{"compound": "cubic RuAl(110) contact on rock-salt TbN(100)", "method": "r2SCAN+rVV10 with HSE06 band edges", "remark": "this method failed a lab check: a barrier's change between two metals on one substrate; 4f levels left out", "electron barrier [eV]": -0.05, "hole barrier [eV]": 0.78}
{"compound": "a-HfO2 with a MgNi metal gate", "method": "r2SCAN meta-GGA", "remark": "a learned potential made the glass; this method failed a lab check: effective work function on HfO₂", "effective work function [eV]": 3.416}
{"compound": "a-Al2O3 with a crystalline Rh3Ti metal gate, with 4.5 O/nm² at the interface", "method": "r2SCAN meta-GGA", "remark": "a learned potential made the glass", "work function of the parted electrode [eV]": 5.177, "unrelaxed work of separation [J/m²]": 2.932}
{"compound": "a-ZrO2 with a largely disordered NiZr metal gate, with 7 O/nm² at the interface", "method": "r2SCAN meta-GGA", "remark": "a learned potential made the glass", "work function of the parted electrode [eV]": 3.992}
{"compound": "amorphous SiO2/largely crystalline HfO2 with an oxide layer whose cations are 75% Sr and 25% Ho", "method": "r2SCAN meta-GGA", "remark": "a learned potential made the glass", "threshold shift [V]": -0.954, "added thickness [Å]": 2.473, "energy per cation from its crystalline oxide [eV]": -0.839}
{"compound": "trigonal Ta2C(0001) on an orthorhombic K2PtS2(011) substrate", "method": "r2SCAN+rVV10", "shortest distance across [Å]": 2.48, "interface dipole [eV]": 3.47}
{"compound": "β-Ta2N(0001) on a cubic AlSb(111)B substrate", "method": "r2SCAN+rVV10", "shortest distance across [Å]": 2.75, "interface dipole [eV]": -0.02}
{"compound": "arsenic replacing silicon at the interface between Er3Si5(11-21) and Si(001)", "system": "incorporated dose: 0.42x10^14 at/cm2", "method": "r2SCAN meta-GGA", "remark": "an idealized interface; this method failed its lab check", "segregation energy (from the interior of Si) [eV]": -1.13, "segregation energy (from the interior of Er3Si5) [eV]": -0.48, "shift of the electron barrier (doped less clean) [eV]": -0.01}
{"compound": "interfacial selenium impurity on silicon lattice sites, PtSi(001) on Si(001)", "system": "incorporated dose: 0.84x10^14 at/cm2", "method": "HSE06 hybrid DFT", "remark": "the reference site may not be converged; an idealized interface; the same calculation in r2SCAN failed its lab check", "segregation energy (from the interior of Si) [eV]": -2.04, "segregation energy (from the interior of PtSi) [eV]": -2.72, "partition energy (inside PtSi less inside Si) [eV]": 0.68}
{"compound": "P-3m1 CaMg2Sb2(0001) on I-42m Ag2ZnSnS4(001)", "method": "r2SCAN+rVV10 with HSE06 band edges", "valence offset (film less substrate) [eV]": 1.41, "conduction offset (film less substrate) [eV]": 1.26}
{"compound": "orthorhombic CrB(010) on a perovskite NdScO3(101) substrate", "method": "r2SCAN+rVV10", "remark": "this method failed a lab check: work of separation", "work of separation [J/m²]": 2.95}
{"compound": "a-In0.8Si0.2O1.6/Si interface", "method": "r2SCAN meta-GGA", "remark": "a learned potential made the glass; this method failed its lab check", "insulator density [g/cm³]": 5.724, "insulator's optical permittivity": 3.761}